{"formula": "perovskite NdNiO3", "sg": "#62", "xc": "DFT-r2SCAN", "remark": "4f moments left out", "total magnetic moment per atom [μB per atom]": 0.2}
{"formula": "Y5ScN6", "sg": "C2/m", "xc": "r2SCAN+rVV10", "total magnetic moment per atom [μB per atom]": 0.0}
{"formula": "Sn3Se4", "sg": "R-3m", "xc": "optB86b-vdW", "total magnetic moment per atom [μB per atom]": 0.0}
{"formula": "Cu2SnSe2S", "sg": "#9", "xc": "DFT-r2SCAN", "total magnetic moment per atom [μB per atom]": 0.0}